DFT results

With PBEsol on HSE06 geometries, we obtain for P on Si's site with added H (charge 0; 3.2 Å into the Si from the interface; nearest its centre are H at 1.1 Å, P at 1.1 Å and Si at 2.4 Å) in a stack of SiO2 on (001) silicon (remark: atoms' shifts narrowly missed their lab check; one small model of the interface) a Si 2p ΔBE due to the defect (initial state, single atom, r = 2.4 Å from the defect centre) of -0.37 eV, a Si 2p ΔBE due to the defect (initial state, single atom, r = 2.5 Å from the defect centre) of 0.33 eV, a Si 2p ΔBE due to the defect (initial state, single atom, r = 2.6 Å from the defect centre) of 0.23 eV, a Si 2p ΔBE due to the defect (initial state, single atom, r = 3.1 Å from the defect centre) of 0.10 eV, a Si 2p ΔBE due to the defect (initial state, single atom, r = 3.4 Å from the defect centre) of 0.00 eV and an O 1s ΔBE due to the defect (initial state, single atom, r = 3.4 Å from the defect centre) of -0.03 eV.
With PBEsol on HSE06 geometries, we obtain for an O vacancy (charge 0; 4.8 Å into the amorphous SiO2 from the interface; nearest its centre are Si at 1.2 Å, Si at 1.4 Å and O at 2.1 Å) in a stack of bilayer of a-Al2O3 on top of a-SiO2 (remark: atoms' shifts narrowly missed their lab check; one small model of the interface) a Si 2p ΔBE due to the defect (initial state, single atom, r = 3.6 Å from the defect centre) of 0.02 eV, a change in Si 2p binding energy on introducing the defect (initial-state model, single atom, lower in value of 2 kinds of site 3.7 Å from the defect centre) of 0.03 eV, an initial-state Si 2p BE shift due to the defect for the atom with the higher of 2 distinct values 3.7 Å from its center of 0.12 eV, a Si 2p ΔBE due to the defect (initial state, single atom, r = 3.8 Å from the defect centre) of 0.01 eV, an O 1s ΔBE due to the defect (initial state, single atom, r = 3.8 Å from the defect centre) of -0.07 eV and a Si 2p ΔBE due to the defect (initial state, single atom, r = 3.9 Å from the defect centre) of 0.01 eV.
With PBEsol on HSE06 geometries, we obtain for a Si dangling bond (backed by three Si, a centre of the Pb family) with P in place of the Si (charge 0; 0.9 Å into the Si from the interface; nearest its centre are P at 0.0 Å, Si at 2.2 Å and Si at 2.3 Å) in a stack of Si4O5N2 on Si(001) (remark: atoms' shifts narrowly missed their lab check; one small model of the interface) a Si 2p ΔBE due to the defect (initial state, single atom, r = 2.2 Å from the defect centre) of 0.39 eV, a change in Si 2p binding energy on introducing the defect (initial-state model, single atom, lower in value of 2 kinds of site 2.3 Å from the defect centre) of 0.31 eV, an initial-state Si 2p BE shift due to the defect for the atom with the higher of 2 distinct values 2.3 Å from its center of 0.39 eV, a N 1s ΔBE due to the defect (initial state, single atom, r = 3.1 Å from the defect centre) of 0.09 eV, a N 1s ΔBE due to the defect (initial state, single atom, r = 3.2 Å from the defect centre) of 0.03 eV and a N 1s ΔBE due to the defect (initial state, single atom, r = 3.5 Å from the defect centre) of 0.08 eV.
Calculations on an O vacancy (charge 0; 0.4 Å into the orthorhombic Hf0.5Zr0.5O2 from the interface; nearest its centre are Si at 1.3 Å, Hf at 2.0 Å and Zr at 2.3 Å) in a stack of orthorhombic Hf0.5Zr0.5O2(100) on amorphous SiO2 with PBEsol on HSE06 geometries (remark: atoms' shifts narrowly missed their lab check; one small model of the interface; the alloy is an ordered stand-in) yield a Si 2p ΔBE due to the defect (initial state, single atom, r = 1.3 Å from the defect centre) of -0.56 eV, a Hf 4f ΔBE due to the defect (initial state, single atom, r = 2.0 Å from the defect centre) of 0.00 eV, a Zr 3d ΔBE due to the defect (initial state, single atom, r = 2.3 Å from the defect centre) of 0.03 eV, an O 1s ΔBE due to the defect (initial state, single atom, r = 2.3 Å from the defect centre) of -0.12 eV, an initial-state O 1s BE shift due to the defect for the atom with the 3rd highest of 3 distinct values 2.4 Å from its center of -0.29 eV and an initial-state O 1s core-level shift (CLS) in binding energy due to the defect for a single atom at 2.4 Å from its centre (2nd highest in value of 3 inequivalent sites there) of 0.13 eV.
With PBEsol on HSE06 geometries, we obtain for interstitial H (charge -1; 8.9 Å into the Si0.75Ge0.25 from the interface; nearest its centre are H at 0.0 Å, Si at 1.7 Å and Si at 2.4 Å) in a stack of SiO2/Si0.75Ge0.25(001) strained to Si (remark: atoms' shifts narrowly missed their lab check; one small model of the interface; the alloy is an ordered stand-in) a Si 2p ΔBE due to the defect (initial state, single atom, r = 1.7 Å from the defect centre) of -0.43 eV, a defect-induced Si 2p core-level binding energy shift (initial-state approximation, mean of 2 atoms at 2.4 Å from the defect centre) of -0.30 eV, a defect-induced Si 2p core-level binding energy shift (initial-state approximation, mean of 2 atoms at 2.6 Å from the defect centre) of -0.42 eV, a Ge 2p ΔBE due to the defect (initial state, single atom, r = 2.6 Å from the defect centre) of -0.30 eV, a Si 2p ΔBE due to the defect (initial state, single atom, r = 2.7 Å from the defect centre) of -0.26 eV and a Si 2p ΔBE due to the defect (initial state, single atom, r = 2.8 Å from the defect centre) of -0.37 eV.